{"compound": "Zn3Ca4", "space_group": "No. 166", "method": "r²SCAN", "volume per atom [Å^3/atom]": 27.8}
{"compound": "ScRu2Al2", "space_group": "P4/mbm", "method": "r²SCAN", "average Bader charge of Sc [e]": 1.52, "average Bader charge of Ru [e]": -2.39, "average Bader charge of Al [e]": 1.63}